Relaxed structures from a DFT study of B on Ga's site at the Sb core of the 30° Shockley partial in GaSb (F-43m)

They can include metastable forms and reference structures, such as a clean host or a free molecule. Learned potentials proposed many of the starting structures, and made any amorphous part.

Carriers that the clean core traps (288 Ga and 288 Sb atoms, charge -2), relaxed in r2SCAN:
576
Lattice="23.1983 -21.2788 1.0439 21.9976 21.2788 -0.9209 0 0 17.3492" pbc="T T T"
Sb 13.519 10.177 -0.39
Ga 16.043 11.052 -0.25
Ga 31.084 11.105 -0.309
Sb 18.598 6.63 -0.199
Sb 26.134 6.633 -0.164
Ga 21.108 7.51 -0.163
Ga 28.628 7.524 -0.221
Sb 21.089 10.167 -0.176
Sb 28.601 10.178 -0.224
Ga 23.596 11.053 -0.169
Sb 16.071 13.717 -0.219
Ga 26.113 14.604 -0.161
Ga 18.653 3.972 -0.127
Ga 26.201 3.979 -0.107
Sb 23.608 13.71 -0.13
Ga 18.594 14.594 -0.143
Sb 18.659 17.252 -0.053
Sb 26.158 17.258 -0.081
Ga 23.835 0.435 0.046
Ga 21.182 18.15 -0.023
Ga 16.297 0.436 0.072
Sb 13.813 -0.469 0.153
Ga 13.992 -3.112 0.299
Ga 29.064 -3.096 0.262
Sb 31.693 -7.506 0.431
Sb 34.227 -3.878 0.432
Ga 11.554 -6.61 0.51
Ga 34.211 -6.565 0.533
Sb 11.506 -3.956 0.518
Sb 9.077 -7.538 0.649
Ga 6.669 -3.138 0.772
Ga 36.773 -3.037 0.93
Sb 6.861 -0.474 0.921
Ga 4.386 0.448 1.022
Sb 44.573 -0.461 1.19
Ga 42.106 0.447 1.253
Sb 4.595 3.108 1.304
Sb 36.931 -0.391 1.408
Ga 7.144 3.982 1.378
Sb 7.191 6.646 1.477
Ga 37.317 4.057 1.623
Sb 37.357 6.695 1.658
Ga 9.727 7.494 1.684
Sb 12.318 3.013 1.825
Sb 34.83 3.224 1.825
Ga 32.362 7.58 1.798
Sb 32.342 10.218 1.826
Ga 12.257 11.095 1.751
Ga 14.828 3.944 1.949
Sb 14.799 6.614 1.863
Sb 29.888 6.644 1.936
Sb 17.308 10.169 1.932
Ga 29.946 3.988 2.003
Sb 22.374 6.626 2.013
Ga 17.315 7.505 1.954
Ga 24.875 7.51 2.005
Sb 24.847 10.164 1.996
Ga 19.825 11.051 1.989
Ga 27.346 11.053 1.956
Sb 19.845 13.711 2.028
Sb 27.344 13.703 1.996
Ga 22.358 14.6 2.047
Sb 32.518 -0.435 2.128
Sb 19.937 3.089 2.061
Sb 27.463 3.092 2.064
Ga 22.437 3.971 2.074
Sb 22.415 17.258 2.135
Ga 24.928 18.16 2.111
Sb 17.597 -0.451 2.244
Sb 25.132 -0.454 2.207
Ga 20.081 0.437 2.213
Ga 27.622 0.437 2.165
Ga 12.462 0.371 2.293
Sb 20.263 -18.167 2.384
Ga 22.771 -17.27 2.351
Sb 22.837 -14.614 2.431
Ga 25.35 -13.728 2.444
Ga 22.831 -6.642 2.438
Sb 22.77 -3.988 2.366
Ga 17.732 -3.103 2.382
Ga 25.271 -3.107 2.372
Ga 17.851 -13.705 2.494
Sb 17.855 -11.057 2.518
Sb 25.372 -11.069 2.473
Ga 20.354 -10.176 2.472
Ga 27.889 -10.192 2.52
Sb 20.33 -7.523 2.453
Sb 27.88 -7.531 2.492
Ga 15.308 -6.645 2.525
Sb 15.25 -3.997 2.468
Sb 30.353 -3.98 2.475
Ga 32.861 -3.053 2.527
Ga 12.842 -10.179 2.633
Sb 12.816 -7.533 2.647
Ga 30.394 -6.641 2.573
Sb 32.945 -11.102 2.682
Sb 35.477 -7.503 2.738
Ga 34.806 0.71 2.658
Ga 7.839 -6.682 2.849
Ga 10.316 -3.092 2.765
Sb 7.857 -4.046 2.925
Ga 38.01 -6.655 2.982
Sb 38.064 -3.993 3.072
Ga 8.079 0.429 3.125
Ga 40.614 -3.129 3.169
Sb 3.096 -0.448 3.18
Ga 0.612 0.448 3.26
Sb 40.879 -0.474 3.404
Ga 38.416 0.392 3.508
Sb 10.404 -0.605 3.589
Sb 8.387 3.069 3.56
Sb 38.539 3.083 3.733
Ga 36.109 7.58 3.837
Ga 10.964 3.868 3.913
Sb 10.986 6.564 3.891
Sb 13.515 10.173 3.949
Ga 33.625 4.179 3.984
Sb 33.59 6.787 3.979
Ga 13.505 7.49 4.002
Ga 31.093 11.061 4.027
Sb 18.597 6.627 4.137
Ga 28.633 7.521 4.113
Sb 28.599 10.169 4.112
Ga 16.037 11.056 4.089
Sb 16.061 13.725 4.122
Sb 16.15 3.066 4.152
Sb 31.209 3.097 4.155
Ga 18.652 3.969 4.208
Ga 26.2 3.971 4.227
Sb 26.14 6.626 4.17
Ga 21.107 7.508 4.174
Sb 21.087 10.165 4.159
Ga 23.594 11.052 4.168
Sb 23.604 13.709 4.206
Ga 18.586 14.596 4.2
Ga 26.107 14.602 4.179
Ga 31.277 0.414 4.306
Sb 23.71 3.086 4.252
Sb 18.643 17.256 4.297
Sb 26.151 17.257 4.261
Ga 21.166 18.154 4.318
Sb 21.381 -0.451 4.38
Sb 28.809 -0.454 4.387
Ga 16.358 0.416 4.423
Ga 23.868 0.433 4.363
Sb 24.007 -18.165 4.51
Ga 26.535 -17.274 4.523
Sb 19.011 -3.989 4.549
Ga 21.501 -3.103 4.521
Sb 13.883 -0.471 4.476
Ga 19.023 -17.273 4.571
Sb 19.086 -14.615 4.643
Sb 26.603 -14.613 4.612
Ga 21.588 -13.727 4.608
Sb 21.604 -11.07 4.637
Ga 24.11 -10.186 4.638
Sb 24.092 -7.53 4.616
Ga 26.602 -6.653 4.645
Ga 19.071 -6.641 4.619
Sb 26.545 -3.997 4.563
Ga 29.05 -3.1 4.605
Ga 29.13 -13.735 4.682
Sb 29.159 -11.067 4.705
Ga 16.604 -10.175 4.695
Sb 16.578 -7.529 4.679
Ga 14.001 -3.122 4.651
Sb 14.111 -11.064 4.776
Ga 31.685 -10.184 4.824
Sb 31.697 -7.505 4.768
Sb 34.244 -3.881 4.766
Ga 11.594 -6.72 4.873
Ga 34.218 -6.567 4.867
Sb 11.553 -4.094 4.874
Sb 9.089 -7.578 4.988
Ga 6.651 -3.109 5.119
Ga 36.813 -3.081 5.245
Ga 34.891 0.705 5.171
Sb 6.767 -0.44 5.271
Ga 4.31 0.456 5.39
Sb 44.529 -0.455 5.539
Ga 42.046 0.445 5.626
Sb 4.577 3.112 5.649
Sb 37.17 -0.461 5.691
Ga 7.129 3.982 5.72
Sb 7.184 6.645 5.821
Ga 37.343 4.063 5.912
Sb 37.364 6.699 5.979
Ga 9.722 7.49 6.022
Sb 34.872 3.203 6.073
Ga 12.254 11.094 6.088
Sb 12.309 2.995 6.161
Sb 14.794 6.601 6.198
Ga 32.354 7.58 6.186
Sb 32.344 10.212 6.19
Ga 14.83 3.926 6.28
Ga 29.937 3.987 6.303
Sb 22.377 6.625 6.348
Sb 29.881 6.641 6.277
Ga 17.312 7.497 6.289
Ga 24.877 7.507 6.338
Sb 17.305 10.161 6.266
Sb 24.844 10.159 6.331
Ga 19.822 11.042 6.325
Ga 27.343 11.041 6.293
Sb 27.334 13.689 6.332
Sb 32.742 -0.376 6.411
Sb 19.947 3.088 6.394
Sb 27.456 3.089 6.403
Ga 22.444 3.971 6.41
Sb 19.842 13.701 6.362
Ga 22.353 14.593 6.383
Ga 24.911 18.152 6.448
Ga 20.143 0.439 6.544
Ga 27.575 0.435 6.543
Sb 22.404 17.249 6.468
Sb 17.676 -0.461 6.57
Sb 25.1 -0.458 6.565
Sb 20.249 -18.167 6.726
Ga 22.761 -17.27 6.693
Sb 22.768 -3.99 6.704
Ga 17.761 -3.114 6.718
Ga 25.267 -3.11 6.71
Ga 12.581 0.367 6.661
Sb 22.832 -14.612 6.77
Ga 17.858 -13.704 6.824
Ga 25.346 -13.725 6.782
Sb 25.372 -11.065 6.811
Ga 20.355 -10.176 6.809
Sb 20.33 -7.525 6.79
Sb 27.888 -7.521 6.831
Ga 22.829 -6.644 6.777
Sb 15.282 -4.017 6.796
Sb 30.375 -3.958 6.807
Ga 32.889 -3.013 6.85
Sb 17.857 -11.057 6.853
Ga 27.891 -10.184 6.863
Ga 15.331 -6.666 6.862
Ga 30.406 -6.624 6.908
Sb 32.942 -11.105 7.021
Ga 12.866 -10.25 6.976
Sb 12.866 -7.625 6.986
Sb 35.471 -7.503 7.08
Ga 10.337 -3.278 7.106
Ga 7.829 -6.707 7.172
Ga 38 -6.651 7.332
Sb 7.829 -4.07 7.257
Sb 38.042 -3.987 7.438
Ga 40.586 -3.115 7.517
Sb 3.041 -0.456 7.524
Ga 7.938 0.444 7.499
Ga 0.586 0.455 7.589
Sb 10.311 -0.686 7.706
Sb 40.76 -0.449 7.786
Ga 38.276 0.489 7.937
Sb 8.392 3.065 7.898
Sb 38.506 3.149 8.085
Sb 10.985 6.56 8.228
Ga 36.121 7.54 8.182
Ga 10.982 3.864 8.26
Ga 33.639 4.009 8.298
Sb 33.627 6.664 8.306
Ga 13.506 7.487 8.336
Sb 13.514 10.17 8.283
Ga 16.038 11.047 8.424
Ga 31.08 11.079 8.365
Sb 16.166 3.074 8.485
Sb 31.172 3.121 8.483
Ga 18.666 3.974 8.541
Sb 18.603 6.631 8.473
Sb 26.132 6.628 8.51
Ga 21.112 7.51 8.51
Ga 28.626 7.511 8.453
Sb 21.087 10.166 8.498
Sb 28.597 10.161 8.45
Ga 23.594 11.049 8.505
Sb 16.065 13.713 8.455
Sb 23.598 13.705 8.545
Ga 18.588 14.591 8.531
Ga 26.101 14.595 8.515
Ga 31.399 0.478 8.555
Sb 23.712 3.085 8.592
Ga 26.202 3.975 8.566
Sb 18.648 17.249 8.621
Sb 26.132 17.249 8.596
Sb 21.377 -0.454 8.739
Sb 28.906 -0.446 8.688
Ga 16.448 0.432 8.725
Ga 23.853 0.433 8.721
Ga 21.167 18.149 8.652
Sb 24.002 -18.162 8.849
Sb 14.002 -0.487 8.786
Ga 19.016 -17.266 8.916
Ga 26.527 -17.264 8.866
Ga 21.582 -13.723 8.948
Sb 19.018 -3.997 8.894
Sb 26.552 -3.987 8.9
Ga 21.506 -3.106 8.863
Ga 29.062 -3.096 8.937
Sb 19.078 -14.609 8.985
Sb 26.598 -14.607 8.952
Ga 29.129 -13.74 9.028
Sb 21.602 -11.065 8.977
Sb 29.158 -11.071 9.046
Ga 16.603 -10.191 9.036
Ga 24.11 -10.182 8.976
Sb 16.584 -7.542 9.025
Sb 24.095 -7.525 8.954
Ga 19.075 -6.649 8.963
Ga 26.606 -6.645 8.982
Ga 14.037 -3.146 8.97
Sb 14.116 -11.102 9.133
Sb 31.692 -7.505 9.107
Sb 34.226 -3.876 9.107
Ga 31.682 -10.185 9.162
Ga 11.619 -6.82 9.176
Ga 34.21 -6.564 9.208
Sb 11.624 -4.212 9.182
Sb 9.083 -7.57 9.32
Ga 6.627 -3.122 9.453
Ga 36.773 -3.035 9.604
Sb 6.667 -0.451 9.636
Ga 4.225 0.468 9.727
Sb 44.543 -0.461 9.864
Ga 42.083 0.449 9.926
Sb 4.57 3.113 9.988
Sb 36.937 -0.389 10.083
Ga 7.14 3.955 10.076
Sb 7.185 6.627 10.163
Ga 37.317 4.058 10.305
Sb 37.356 6.695 10.347
Ga 9.722 7.484 10.362
Ga 12.254 11.091 10.424
Sb 12.359 3.022 10.498
Sb 34.83 3.224 10.502
Sb 14.809 6.623 10.532
Ga 32.361 7.569 10.473
Sb 32.346 10.205 10.501
Ga 14.863 3.958 10.616
Sb 29.887 6.638 10.612
Ga 17.325 7.51 10.626
Sb 17.31 10.171 10.606
Ga 27.346 11.047 10.627
Sb 10.353 -0.69 10.7
Sb 19.946 3.09 10.734
Sb 27.461 3.09 10.74
Ga 22.443 3.973 10.747
Ga 29.945 3.983 10.68
Sb 22.377 6.627 10.687
Ga 24.877 7.51 10.679
Sb 24.847 10.162 10.67
Ga 19.825 11.051 10.664
Sb 19.839 13.709 10.703
Sb 27.342 13.696 10.664
Ga 22.35 14.596 10.723
Sb 32.519 -0.434 10.805
Ga 27.62 0.436 10.846
Sb 22.397 17.252 10.81
Ga 24.904 18.153 10.787
Sb 17.662 -0.457 10.924
Sb 25.13 -0.453 10.893
Ga 12.737 0.406 10.921
Ga 20.129 0.441 10.896
Ga 22.76 -17.266 11.03
Sb 22.771 -3.987 11.047
Ga 25.271 -3.106 11.05
Sb 20.254 -18.166 11.06
Sb 22.831 -14.61 11.107
Ga 25.343 -13.724 11.122
Sb 25.368 -11.066 11.15
Sb 20.331 -7.523 11.136
Ga 22.831 -6.642 11.117
Sb 15.288 -4.015 11.139
Ga 17.764 -3.111 11.057
Ga 17.851 -13.707 11.173
Sb 17.855 -11.058 11.201
Ga 20.353 -10.176 11.152
Ga 27.886 -10.19 11.201
Sb 27.877 -7.529 11.169
Ga 15.329 -6.665 11.199
Ga 30.393 -6.64 11.249
Sb 30.351 -3.979 11.15
Ga 32.86 -3.052 11.203
Ga 12.866 -10.247 11.322
Sb 12.863 -7.62 11.339
Ga 10.364 -3.274 11.315
Ga 34.809 0.71 11.334
Sb 32.942 -11.109 11.357
Sb 35.475 -7.505 11.412
Ga 7.837 -6.691 11.511
Sb 7.849 -4.052 11.579
Ga 38.008 -6.656 11.657
Sb 38.061 -3.994 11.747
Ga 40.611 -3.13 11.846
Ga 8.098 0.391 11.764
Sb 3.006 -0.457 11.878
Ga 0.546 0.454 11.949
Sb 40.879 -0.475 12.088
Ga 38.416 0.39 12.19
Sb 8.447 3.029 12.232
Sb 38.538 3.081 12.414
Ga 36.11 7.581 12.534
Ga 11.015 3.862 12.605
Sb 10.997 6.559 12.562
Sb 13.517 10.176 12.621
Ga 33.626 4.18 12.662
Sb 33.59 6.788 12.658
Ga 13.513 7.495 12.674
Ga 31.096 11.066 12.696
Sb 16.161 3.084 12.828
Sb 31.209 3.098 12.833
Sb 18.603 6.632 12.811
Sb 26.14 6.627 12.846
Ga 21.111 7.511 12.848
Ga 28.634 7.523 12.787
Sb 21.09 10.167 12.834
Sb 28.601 10.172 12.785
Ga 16.039 11.059 12.763
Ga 23.596 11.053 12.842
Sb 16.061 13.726 12.797
Ga 26.108 14.601 12.848
Sb 23.709 3.088 12.93
Ga 18.663 3.976 12.881
Ga 26.2 3.972 12.904
Sb 23.605 13.709 12.879
Ga 18.586 14.597 12.877
Sb 26.152 17.255 12.922
Ga 31.278 0.415 12.984
Sb 18.642 17.255 12.974
Ga 21.165 18.153 12.999
Sb 13.915 -0.465 13.147
Sb 28.81 -0.453 13.065
Sb 21.374 -0.448 13.083
Ga 16.376 0.435 13.056
Ga 23.863 0.435 13.053
Sb 23.996 -18.163 13.188
Ga 26.525 -17.267 13.208
Sb 19.011 -3.985 13.24
Sb 26.544 -3.995 13.242
Ga 21.502 -3.101 13.204
Ga 19.02 -17.272 13.251
Sb 19.085 -14.615 13.323
Sb 26.597 -14.608 13.29
Ga 21.586 -13.726 13.287
Sb 21.602 -11.069 13.316
Ga 24.108 -10.185 13.316
Sb 24.092 -7.529 13.295
Ga 26.601 -6.65 13.322
Ga 19.07 -6.638 13.304
Ga 14.016 -3.122 13.29
Ga 29.05 -3.099 13.282
Ga 29.13 -13.744 13.365
Sb 29.16 -11.074 13.381
Ga 16.603 -10.172 13.379
Sb 16.577 -7.525 13.371
Sb 31.697 -7.507 13.442
Sb 34.243 -3.882 13.441
Sb 14.111 -11.062 13.491
Ga 31.684 -10.186 13.498
Ga 11.596 -6.712 13.492
Ga 34.217 -6.569 13.542
Sb 11.57 -4.082 13.507
Sb 9.093 -7.572 13.651
Ga 6.651 -3.109 13.784
Ga 34.893 0.704 13.848
Ga 36.812 -3.083 13.922
Sb 6.783 -0.446 13.946
Ga 4.318 0.45 14.016
Sb 44.52 -0.458 14.243
Ga 42.04 0.444 14.318
Sb 4.588 3.103 14.314
Sb 37.171 -0.464 14.37
Ga 7.157 3.937 14.396
Sb 7.196 6.615 14.488
Ga 37.343 4.062 14.594
Sb 37.366 6.698 14.668
Ga 9.727 7.486 14.693
Sb 10.223 -0.617 14.824
Sb 12.35 3.014 14.848
Sb 34.872 3.202 14.75
Ga 12.255 11.092 14.763
Sb 14.807 6.625 14.871
Ga 32.355 7.593 14.861
Sb 17.313 10.172 14.941
Sb 32.341 10.229 14.866
Ga 14.845 3.959 14.957
Ga 29.938 3.994 14.979
Sb 22.376 6.627 15.024
Sb 29.883 6.65 14.953
Ga 17.323 7.511 14.963
Ga 24.877 7.51 15.013
Sb 24.848 10.164 15.006
Ga 19.829 11.05 15
Ga 27.347 11.052 14.966
Sb 19.85 13.707 15.038
Sb 27.343 13.701 15
Sb 32.744 -0.377 15.086
Sb 19.939 3.091 15.075
Sb 27.456 3.093 15.08
Ga 22.44 3.971 15.087
Ga 22.362 14.598 15.058
Sb 22.42 17.254 15.142
Ga 24.932 18.156 15.119
Sb 25.1 -0.456 15.248
Ga 20.086 0.439 15.232
Ga 27.575 0.439 15.222
Sb 17.597 -0.445 15.269
Ga 12.577 0.372 15.285
Sb 20.248 -18.168 15.403
Ga 22.759 -17.27 15.371
Sb 22.832 -14.613 15.448
Sb 22.766 -3.988 15.386
Ga 17.738 -3.099 15.398
Ga 25.266 -3.108 15.389
Ga 17.857 -13.701 15.504
Ga 25.346 -13.725 15.461
Sb 17.856 -11.054 15.536
Sb 25.374 -11.065 15.487
Ga 20.354 -10.174 15.489
Ga 27.891 -10.183 15.535
Sb 20.328 -7.522 15.473
Sb 27.889 -7.52 15.504
Ga 15.308 -6.64 15.54
Ga 22.828 -6.642 15.455
Sb 15.255 -3.99 15.478
Sb 30.376 -3.958 15.481
Ga 32.889 -3.014 15.525
Ga 30.408 -6.625 15.581
Sb 32.943 -11.108 15.692
Ga 12.843 -10.174 15.668
Sb 12.818 -7.529 15.683
Ga 10.32 -3.09 15.665
Sb 35.471 -7.505 15.754
Ga 7.839 -6.686 15.838
Sb 7.862 -4.051 15.907
Ga 38.001 -6.652 16.008
Sb 38.044 -3.988 16.114
Ga 8.199 0.399 16.142
Ga 40.588 -3.117 16.195
Sb 3.105 -0.455 16.196
Ga 0.634 0.45 16.27
Sb 40.76 -0.453 16.474
Ga 38.276 0.484 16.619
Sb 8.427 3.05 16.582
Sb 38.51 3.143 16.761
Ga 10.99 3.884 16.932
Sb 10.994 6.574 16.899
Ga 36.112 7.567 16.856
Ga 33.639 4.015 16.972
Sb 33.625 6.672 16.98
Ga 13.512 7.496 17.013
Ga 31.402 0.48 17.228
Sb 16.145 3.085 17.167
Sb 31.174 3.124 17.158
Sb 23.709 3.088 17.268
Sb 21.351 -0.451 17.413
Sb 28.911 -0.445 17.361
Sb 24.015 -18.164 17.519
Ga 26.542 -17.273 17.535
Ga 21.491 -3.103 17.539
Ga 19.019 -17.268 17.592
Sb 26.607 -14.613 17.624
Ga 21.585 -13.725 17.624
Sb 24.098 -7.525 17.629
Ga 19.061 -6.64 17.637
Sb 18.999 -3.988 17.571
Sb 26.555 -3.987 17.575
Sb 19.082 -14.61 17.66
Ga 29.136 -13.743 17.688
Sb 21.606 -11.067 17.651
Sb 29.161 -11.073 17.712
Ga 16.595 -10.176 17.712
Ga 24.112 -10.183 17.651
Sb 16.566 -7.526 17.7
Ga 26.609 -6.645 17.656
Sb 14.101 -11.066 17.808
Ga 31.685 -10.186 17.833
